AuCu4In2Sn in Pmm2 was studied in PET-OMAD-S (machine-learned potential) (remark: doubtful: the cell and its end members may not have kept one structure), where its ΔH_mix relative to AuCu4Sn3 (Pmm2) and AuCu4In3 (Pmm2) equals -6.974 meV per atom.